At the r2SCAN+rVV10 level, a Si atom (bonded to 4 F, and to O of the surface) of intact adsorbed SiF4 on Mo(110) with one threefold-site O atom per two top-layer Mo atoms (2×1 periodicity) (coverage 0.89 per nm²) (remark: partly dissociated, with a bond stretched by over 18%; at best metastable, as a reacted form is lower) shows a shortest Si-F bond distance of 1.57 Å, a distance from Si to its farthest bonded F neighbor of 1.91 Å, a Si–O(surf) bond length of 1.72 Å and a Δz above the uppermost heavy atom of the adsorbate-free surface of 1.8 Å.